Computed values

Calculations on SiH4 adsorbed on bare Ge(100), with buckled dimers (p(2×2)) (coverage 0.78 per nm², intact) with r2SCAN+rVV10 yield a shortest bond length between an H atom of the adsorbate and an Ge atom of the surface of 2.02 Å and a largest Si-H bond length change, adsorbed minus free molecule of 0.053 Å.